Formula, Space group, System, Method, Work function φ [eV]
Al2CoFe4, R-3m, "(0001) surface plane, 17.3 Å thick film", DFT-LDA, 4.60
Y3ZnGa3Ge2, P-62m, "(10-10) surface, 12.2 Å film", HSE06 hybrid DFT, 2.97
ZnNi2PdSc4, R-3m, "(10-10) surface plane, 6.5 Å thick film", HSEsol, 3.43
Sn2NiMg, Cmmm, "(100) surface plane, 4.6 Å thick film", r2SCAN+rVV10, 4.22
CrRu2, C2/m, "(100) surface, 9.3 Å film", r2SCAN meta-GGA, 4.39
Zn2Ca2Sr, Cmmm, "(100) surface plane, 4.4 Å thick film", r2SCAN+SOC, 2.74
NbPdZn2, -, "(110) film, about 8 Å thick (on the ordered crystal's own axes)", r2SCAN meta-GGA, 4.40
Ni3Fe2Mn, Amm2, "(110) surface plane, 3.7 Å thick film", BLYP, 3.40
Ga4Ir2Sc3, C2/m, "(001) surface plane, 13.9 Å thick film", DFT (PBEsol), 4.19
Pt2CoFe, I4/mmm, "(100) surface plane, 3.8 Å thick film", PBEsol+SOC, 5.11
Ga2Pt4Ca3, C2/m, "(001) surface plane, 16.9 Å thick film", DFT (PBEsol), 3.01
Zn2Pt3, -, "slab cut parallel to the (0001) plane, film thickness ~11 Å, {111}-oriented with respect to the parent cubic axes", SCAN+rVV10, 5.25
Co2Zr3Mg, P4/mmm, "(110) surface plane, 8.6 Å thick film", DFT-LDA, 3.38
Pd2TeSe6, P-31m, "(0001) surface plane, 19.4 Å thick film", DFT-LDA, 5.30
BiPdCa, Pnma, "(100) surface plane, 7.4 Å thick film", DFT (PBEsol), 3.92
PtSbAs, P21/c, "(001) surface plane, 9.4 Å thick film", r2SCAN+SOC, 4.93